{"formula": "AmP", "sg": "Fm-3m", "xc": "r²SCAN", "shear modulus of elasticity [GPa]": 48.0, "modulus of elasticity in tension [GPa]": 117, "Poisson ratio (ν)": 0.22, "crystallographic density D_x [g/cm³]": 9.42, "hydrostatic bulk modulus [GPa]": 69.8, "universal elastic anisotropy index": 1.0}
{"formula": "Sc2PtP", "sg": "Amm2", "xc": "r²SCAN", "shear modulus of elasticity [GPa]": 62.7, "modulus of elasticity in tension [GPa]": 162, "Poisson ratio (ν)": 0.29, "crystallographic density D_x [g/cm³]": 7.25, "hydrostatic bulk modulus [GPa]": 128, "universal elastic anisotropy index": 0.42}